[Cd(H3SiO4)2(H2O)4]⁰(aq), octahedral, singlet, ligand bound by 2 O, protonated at O ×6; ligand, in any protonation state: silicate | B3LYP-D4/C-PCM with 12 explicit outer waters | mean length of the bonds between Cd and ligand O: 2.269 angstrom | mean cadmium–oxygen distance for inner-sphere water ligands: 2.391 angstrom | hydrogen-bond number N_HB (donor: solute, acceptor: outer waters): 8 | number of HOH···solute hydrogen bonds from the outer waters: 7